Simulation summary

We ran r2SCAN+rVV10 on Y₅CoTe₄ (space group I4/m) and found that its sizes of spin moments (with spin-orbit coupling, Co) is 0.97 μB.